Calculated properties

1. Al2SiTe in I-42d: HSE06 hybrid DFT calculated smallest direct gap 1.58 eV, calculated band gap with SOC 1.45 eV
2. O6OsPb2Sc(0001) in R3: r2SCAN meta-GGA surface energy σ 0.04 J/m2
3. ordered Cd0.2Zn0.8O in Pmn21: r2SCAN meta-GGA heat of formation -1.54 eV per atom
4. As2Ru3 in P-4m2: r²SCAN+rVV10 heat of formation 0.05 eV per atom
5. Nb2Se5Zn2 in P3: r²SCAN+rVV10 (remark: the magnetic order is undecided) largest local moment 1.14 Bohr magnetons, saturation magnetisation μ_0M_s 0.04 T, abs(P(E_F)) 52 %, energy by which FM order is favored over the best competing order 2 meV per magnetic atom
6. CdNa4O3 in P21/c: r²SCAN+rVV10 modulus of elasticity in shear 30 GPa, Young's modulus of elasticity 78 GPa
7. IrLa2O6Pd in Pnma: r2SCAN meta-GGA density 8.19 g/cm³, E_hull (compound itself excluded from the hull) 89 meV per atom, cohesive energy per atom 5.83 eV per atom
8. O4ScY in Cm: r2SCAN meta-GGA heat of formation -3.15 eV per atom
9. Bi9Co2La9 in I4/mmm: r2SCAN meta-GGA density 7.97 g/cm³, E_hull (compound itself excluded from the hull) 131 meV per atom, cohesive energy per atom 4.32 eV per atom, Fermi-level density of states 0.30 per eV per atom
10. AsBeCuK2Te in Pmmn: a learned potential, on a structure that the potential relaxed and DFT didn't V_MLIP (MLIP-relaxed geometry, not DFT-relaxed) 25.29 Å3/atom, E_f (MLIP energy and geometry, not DFT-relaxed) -0.566 eV per atom, machine-learned force field energy above the hull of competing phases (MLFF-optimised geometry, not optimised by DFT) 107 meV per atom
11. Al6P8SiZn in Imm2: HSE06, on LAK's cells dE_g/d(ln V) (HSE06) -1.05 eV, dE_g/dP (HSE06) 11.6 meV per GPa
12. tungsten digermanide(001) in I4/mmm: r2SCAN meta-GGA surface energy σ 1.67 J/m2